Compound  Space group  Method  V/N [Å³ per atom]
Ca2GaTaO6  I4/m  SevenNet-0 (machine-learned potential)  11.9
Pb4SnSe4Te  No. 160  PET-OMat-S (machine-learned potential)  30.6